Simulation summary

[DFT-r2SCAN] Mn1 N1 Zr3 (Cmcm): ρ × λ (worst axis) = 37.8 ×10⁻¹⁶ Ω m²
[DFT-r2SCAN] Cu6 Ge2 Sr1 (P4/mmm): ρ × λ (worst axis) = 16.9 ×10⁻¹⁶ Ω m²
[DFT-r2SCAN] B1 Te1 Ti3 (P21/m): ρ × λ (worst axis) = 26.7 ×10⁻¹⁶ Ω m²
[DFT-r2SCAN] Al1 Ba2 Ge2 Li1 (Ibam): ρ × λ (worst axis) = 456 ×10⁻¹⁶ Ω m²
[DFT-r2SCAN] Hf2 Mg1 Zr2 (C2/c): ρ × λ (worst axis) = 23.5 ×10⁻¹⁶ Ω m²
[DFT-r2SCAN] AgIn2Ga2 (P4/mbm): ρ × λ (worst axis) = 11.5 ×10⁻¹⁶ Ω m²
[DFT-r2SCAN] Co1 Nb4 P1 (P4/mcc): ρ × λ (worst axis) = 22.0 ×10⁻¹⁶ Ω m²
[r²SCAN+rVV10] As1 Sb1 Sr1 (P21/m): ρ × λ (worst axis) = 130 ×10⁻¹⁶ Ω m²